Calculated properties

According to transition-state theory on HSE06-D3(BJ)//r2SCAN+rVV10, (cyclopentadienyl)tris(dimethylamido)hafnium adsorbed on HfO₂ (amorphous, 6.7 surface F per nm²) (1.19 nm² surface unit cell) (remark: not checked against measurements; one patch of a glass that a learned potential made; the slab has a lower form) has a Arrhenius activation energy of molecular desorption (250 °C) of 2.24 eV, a log10 of the rate constant of molecular desorption in s⁻¹ (150 °C) of -3.7, a log10 of the rate constant of molecular desorption in s⁻¹ (250 °C) of 1.5, a log10 of the rate constant of molecular desorption in s⁻¹ (350 °C) of 4.9 and a log10 of the rate constant of molecular desorption in s⁻¹ (450 °C) of 7.4.
According to transition-state theory on rev-vdW-DF2//r2SCAN+rVV10, the reaction TiI4 → TiI3* + I* at a full inhibitor layer of butanethiol (bound by BuSH → C4H9S* + ½ H2; 5.6 per nm²), less one molecule per cell, on clean TiN(100) (A = 1.78 nm², P = 10 Pa) (remark: not checked against measurements; the inhibitors move aside, over an unknown barrier; the reference layer relaxed to a lower form; with estimated vibrations) has a Arrhenius activation energy of the reaction from the adsorbed state (400 °C) of 1.51 eV, a log10 of the rate constant of the reaction from the adsorbed state in s⁻¹ (400 °C) of 1.0, a log10 of the reverse rate constant in s⁻¹ (400 °C) of 8.3 and a log10 of the forward rate per site in s⁻¹, ignoring the reverse reaction (400 °C) of -9.7.
According to transition-state theory on rev-vdW-DF2//r2SCAN+rVV10, H2 adsorbed on a full inhibitor layer of dichlorodimethylsilane (bound by SiMe2Cl2 + H* → SiC2H6Cl* + HCl; 2.8 per nm²) on amorphous SiO2 with 4.1 OH per nm² (1.45 nm² cell, gas at 10 Pa) (remark: r2SCAN+rVV10 missed its lab check on layers' densities and losses; one patch of a glass that a learned potential made; the slab has a lower form) has a log10 of the equilibrium fractional coverage by the intact molecule, ignoring reactions (250 °C) of -7.6.
According to rev-vdW-DF2//r2SCAN+rVV10, the reaction MoCl5 → MoCl4* + Cl* at a full inhibitor layer of benzenethiol (bound by PhSH → C6H5S* + ½ H2; 2.0 per nm²), less one molecule per cell, on bare molybdenum(110) (1.54 nm² surface unit cell) (remark: not checked against measurements) has a transition-state energy (relative to the separated reactants) of -6.38 eV and a reaction energy (from the separated reactants to the adsorbed products) of -6.60 eV.
According to transition-state theory on optB88-vdW//r2SCAN+rVV10, tetrakis(dimethylamido)hafnium adsorbed on a full inhibitor layer of butylsilane (bound by SiH3(nBu) → SiC4H10* + H2; 6.3 per nm²), less one molecule per cell, on bare ruthenium(0001) (1.57 nm² surface unit cell) (remark: not checked against measurements; the reference layer relaxed to a lower form; with estimated vibrations) has a log10 of the rate constant of molecular desorption in s⁻¹ (150 °C) of 10.4 and a log10 of the rate constant of molecular desorption in s⁻¹ (250 °C) of 12.1.
At the transition-state theory on optB88-vdW//r2SCAN+rVV10 level, the reaction HfCl4 → HfCl3* + Cl* at a full inhibitor layer of bis(dimethylamino)dimethylsilane (bound by SiMe2(NMe2)2 + H* → SiC4H12N* + C2H7N; 1.4 per nm²), less one molecule per cell, on Cu2O(100) with 5.6 bridging OH per nm² (a model of copper's native oxide) (1.43 nm² cell, gas at 10 Pa) (remark: not checked against measurements; from a constrained structure, not a true saddle; in the adsorbed product the ligand only bridges to the surface; no saddle was found; the product can fall back, so it assumes a further step that takes 1 s; with estimated vibrations) shows a log10 of the net rate per site in s⁻¹, ignoring competing reactions (150 °C) of 0.7, a log10 of the net rate per site in s⁻¹, ignoring competing reactions (250 °C) of 0.7 and a log10 of the net rate per site in s⁻¹, ignoring competing reactions (350 °C) of 0.4.
According to transition-state theory on r2SCAN+rVV10, the reaction C8H18O3P* + H2 → OctPO3H2 + H* at a full inhibitor layer of octylphosphonic acid (bound by OctPO3H2 → PC8H18O3* + ½ H2; 5.4 per nm²) on bare W(110) (1.48 nm² cell, gas at 10 Pa) (remark: this method missed its lab check on layers' densities and losses) has a log10 of the reaction probability per collision (250 °C) of -20.0.
At the rev-vdW-DF2//r2SCAN+rVV10 level, the reaction Ru(EtCp)2 → C14H17Ru* + H* (by C-H scission; Ru(EtCp)2 = bis(ethylcyclopentadienyl)ruthenium) at a full inhibitor layer of (dimethylamino)trimethylsilane (bound by SiMe3(NMe2) → SiC5H14N* + ½ H2; 1.9 per nm²) on bare copper(110) (1.08 nm² surface unit cell) (remark: not checked against measurements) shows a transition-state energy (relative to the separated reactants) of 1.33 eV, an activation barrier (from the adsorbed state) of 2.02 eV, a shift of the transition-state energy by the inhibitor (inhibited less uninhibited surface, each at its best site) of 1.27 eV and a reaction energy (from the separated reactants to the adsorbed products) of 0.46 eV.
At the HSE06-D3(BJ)//r2SCAN+rVV10 level, the reaction O-[C3H9Si]* + WOCl4 → O-WOCl3* + [C3H9Si]Cl at a full inhibitor layer of (dimethylamino)trimethylsilane (bound by SiMe3(NMe2) + H* → SiC3H9* + C2H7N; 2.7 per nm²), less one molecule per cell, on amorphous Al2O3 with 7.2 OH per nm² (1.11 nm² cell) (remark: not checked against measurements; one patch of a glass that a learned potential made; the slab has a lower form) shows a transition-state energy (relative to the separated reactants) of -0.11 eV, an activation barrier (from the adsorbed state) of 1.42 eV, a reaction energy (from the separated reactants to the adsorbed products) of -1.64 eV and a reaction energy (from the separated reactants to the separated products) of -0.95 eV.
At the transition-state theory on optB88-vdW//r2SCAN+rVV10 level, (cyclopentadienyl)tris(dimethylamido)hafnium adsorbed on a full inhibitor layer of octylphosphonic acid (bound by OctPO3H2 + NH2* → PC8H18O3* + NH3; 4.3 per nm²) on non-crystalline Si₃N₄ with 4.3 surface NH₂ and 4.3 surface NH per square nanometer (A = 1.16 nm², P = 10 Pa) (remark: not checked against measurements; one patch of a glass that a learned potential made; the slab has a lower form; with estimated vibrations) shows a log10 of the equilibrium fractional coverage by the intact molecule, ignoring reactions (250 °C) of -7.6.
According to rev-vdW-DF2//r2SCAN+rVV10, H2 adsorbed on wurtzite CoO(0001) with 5.7 bridging OH per nm² (a model of cobalt's native oxide), carrying the product of Ru(tmm)(CO)3 → C7H5O3Ru* + H* (by C-H scission, and then H2O leaves to the gas, taking the surface's OH with it) (1.40 nm² surface unit cell) (remark: not checked against measurements; the precursor's own reaction is doubtful; this method nearly closes the oxide's gap) has a molecular adsorption energy (negative if bound) of 0.02 eV.
At the HSE06-D3(BJ)//r2SCAN+rVV10 level, the reaction Ru(EtCp)2 → C14H17Ru* + H* (by C-H scission; Ru(EtCp)2 = bis(ethylcyclopentadienyl)ruthenium) at a full inhibitor layer of butylphosphonic acid (bound by BuPO3H2 + OH* → PC4H10O3* + H2O; 3.4 per nm²) on amorphous MoO3 with 4.1 OH per nm² (a model of molybdenum's native oxide) (1.46 nm² cell) (remark: not checked against measurements; a structure isn't fully relaxed; from a constrained structure, not a true saddle; one patch of a glass that a learned potential made) shows a transition-state energy (relative to the separated reactants) of 1.56 eV, an activation barrier (from the adsorbed state) of 2.18 eV and a shift of the transition-state energy by the inhibitor (inhibited less uninhibited surface, each at its best site) of 1.56 eV.
At the r2SCAN+rVV10 level, the reaction Mo(C6H6)* + H2 → MoH(C6H6·H)* on amorphous WO3 with 4.1 OH per nm² (a model of tungsten's native oxide), carrying the product of Mo(C6H6)2 → Mo(C6H6)* + C6H6 (1.46 nm² surface unit cell) (remark: not checked against measurements; one patch of a glass that a learned potential made; the path runs on past a lower product; the precursor's own reaction is doubtful; the reference surface relaxed to a lower form; the surface rearranged as it relaxed) shows a reaction energy (from the separated reactants to the adsorbed products) of 0.83 eV.
According to rev-vdW-DF2//r2SCAN+rVV10, the reaction O-H* + Zr(NMe2)4 → O-Zr(NMe2)3* + HNMe2 (Zr(NMe2)4 = tetrakis(dimethylamido)zirconium) at a full inhibitor layer of butanethiol (bound by BuSH + OH* → C4H9S* + H2O; 3.0 per nm²) on hydroxylated m-ZrO₂(-111) with 4.5 bridging OH/nm² (1.33 nm² surface unit cell) (remark: not checked against measurements; an unconfirmed saddle; other bonds change too; the true top may be higher) has a transition-state energy (relative to the separated reactants) of -0.67 eV and a shift of the transition-state energy by the inhibitor (inhibited less uninhibited surface, each at its best site) of 1.33 eV.